First-principles data

1. F-covered bixbyite In2O3(111) with 3.4 F atoms per nm², reaction InI* + F* + HI(g) → InI2* + HF(g) at a top In atom (originally bonded to 3 O and 3 F), 1.78 nm² cell: rev-vdW-DF2//r2SCAN+rVV10 (remark: not checked against measurements; a state may be metastable) energy change on ligand uptake -0.37 eV